Calculated properties

1. Ti2ZnAl (P4/mmm): hybrid DFT (HSE06) DOS near E_F (about ±0.4 eV) 0.689 states/eV per atom
2. Y-Al compound Y3Al2 (P4/mbm), neutral V_{Y} (6-fold site), calculated in a cell of 30 atoms: rev-vdW-DF2 DOS near E_F (about ±0.4 eV) 1.264 states/eV per atom